Calculated properties

According to r2SCAN meta-GGA, orthorhombic Tc$_3$Al$_5$B (technetium aluminum boride) (Cmcm) has an atomic volume of 13 Å3/atom.
According to r2SCAN meta-GGA, cubic Mn$_{15}$RuN$_{16}$ (manganese ruthenium nitride) (Im$\bar{3}$m) has a largest atom-resolved magnetic moment of 3.31 μ_B, a net magnetization of 0.12 T, an absolute value of the spin polarization at E$_F$ of 0.00 % and an E(lowest non-FM order) − E(FM) of -106 meV per magnetic atom.
At the HSE06 hybrid DFT level, orthorhombic Ca$_3$YbS$_4$ (calcium ytterbium sulfide) (Pmmm) shows a calculated electronic band gap of 1.4 eV.
At the learned potential, on a structure that it relaxed and DFT didn't level, the (001) face of orthorhombic V-Mn-Cu compound V$_4$Mn$_3$Cu (Pmma) (slab: large) shows a MLIP adsorption energy of H (MLIP-relaxed structure, no DFT relaxation) of -0.30 eV, a MLIP adsorption energy of S (MLIP-relaxed structure, no DFT relaxation) of -1.75 eV and a ΔE_H* − ΔE_S* (ML potential, geometry relaxed by the same potential and not by DFT) of 1.45 eV.
When Li2SO4 (fcc, Fm-3m) is measured, the bulk modulus is 19.7 GPa (single crystal, 920 K, calculated from measured elastic constants, Brillouin scattering). At the r2SCAN meta-GGA level, Li2SO4 (Fd-3m) shows an incompressibility of 84 GPa.
At the r2SCAN+rVV10 level, a neutral missing vanadium atom in rhombohedral Mn$_3$VS$_4$ (manganese vanadium sulfide) (R$\bar{3}$m) shows a vacancy-induced change in total magnetic moment of 2.97 μ_B.
According to r2SCAN+rVV10, tetragonal Tl$_2$Cd$_5$Te$_8$ (thallium cadmium telluride) (I$\bar{4}$m2) has a calculated density of 6.24 g/cm^3, a formation energy with respect to competing phases of 45 meV atom⁻¹ and a cohesion energy of 2.47 eV/atom.
At the HSE06 hybrid DFT level, rhombohedral CuAmO$_2$ (copper americium oxide) (R$\bar{3}$m) shows a calculated minimum vertical gap between the valence and conduction bands of 2.79 eV and a calculated SOC-corrected band gap of 2.21 eV.
At the r2SCAN meta-GGA level, cubic Fe-Ni-Sn compound FeNiSn (F$\bar{4}$3m) shows a largest atom-resolved magnetic moment of 3.32 μ_B, a net magnetization of 0.91 T, an absolute value of the spin polarization at E$_F$ of 24 % and an E(lowest non-FM order) − E(FM) of 26 meV per magnetic atom.
At the r2SCAN meta-GGA level, rhombohedral Na$_8$Si$_7$O$_{18}$ (R$\bar{3}$m) shows a total magnetic moment per atom of 0.0 μB per atom.
According to r2SCAN+rVV10, rhombohedral NaBiTe$_2$ (sodium bismuth telluride) (R$\bar{3}$m) has a total magnetic moment per atom of 0.0 μB per atom.
At the r2SCAN+rVV10 level, Ac2MgHfTe6 (P21/c) shows a calculated density of 7.31 g/cm^3, a formation energy with respect to competing phases of 17 meV atom⁻¹ and a cohesion energy of 4.56 eV/atom.
At the r2SCAN+rVV10 level, rhombohedral Mg$_2$NiN$_2$ (magnesium nickel nitride) (R$\bar{3}$m) shows an atomic volume of 13 Å3/atom.
At the r2SCAN meta-GGA level, rhombohedral ScHf$_2$Ti$_6$N$_9$ (scandium hafnium titanium nitride) (R$\bar{3}$) shows a shear modulus of 189 GPa and a tensile modulus of 460 GPa.
At the r2SCAN meta-GGA level, orthorhombic W$_2$TaAl$_2$LiN$_6$ (C222$_1$) shows an atomic volume of 9 Å3/atom.
According to r2SCAN+rVV10, CsCuTeS3 (P213) has an incompressibility of 6 GPa.
At the r2SCAN meta-GGA level, Ti4AgGa7Al4 (P-42m) shows a calculated electronic band gap of 0.0 eV.
According to r2SCAN meta-GGA, rhombohedral CeThO$_4$ (cerium thorium oxide) (R$\bar{3}$m) has a calculated density of 8.60 g/cm^3, a formation energy with respect to competing phases of 7 meV atom⁻¹ and a cohesion energy of 7.50 eV/atom.
According to r2SCAN meta-GGA, the (110) surface of Li3LaN2 (I-42d) has a valence band maximum below the vacuum level of 2.8 eV.
At the r2SCAN+rVV10 level, monoclinic Pd-Pt-In-Al compound Pd$_7$PtIn$_2$Al$_2$ (Pm) shows an incompressibility of 170 GPa.
At the r2SCAN meta-GGA level, the (210) face of tetragonal Mo$_2$RuB$_2$ (molybdenum ruthenium boride) (P4/mbm) shows a surface energy γ of 3.0 J/m2.
At the r2SCAN meta-GGA level, cubic Y$_6$Al$_2$O (yttrium aluminum oxide) (Fm$\bar{3}$m) shows an incompressibility of 65 GPa.
According to r2SCAN+rVV10, the (001) surface of Sm3Sc(HO2)(SeO4)4(OH)3·4H2O (P1) has a surface energy γ of 0.3 J/m2.
According to r2SCAN meta-GGA, monoclinic Mn$_3$V$_3$O$_8$ (manganese vanadium oxide) (C2/m) has a largest atom-resolved magnetic moment of 3.89 μ_B, a net magnetization of 0.31 T and an E(lowest non-FM order) − E(FM) of -44 meV per magnetic atom.